Calculated properties

According to r2SCAN+rVV10, single Sb adatom on a free-standing pristine 1T-SnS2 monolayer (at the transition state for passing through) has a shortest Sb–S interatomic distance of 2.71 Å.